DFT results

Compound, System, Method, Remark, Reaction energy per H2O taken up by the bare film (negative if exothermic) [eV]
"unsupported c-ZrO2(111) film (P-43m, 5 cation layers)", with 2 H2O taken up on each face per 45 Å² cell, r²SCAN+rVV10, "this method missed its lab check; the film left that phase as it relaxed, and what it became depends on the search; the bare film was held to its symmetry", -1.478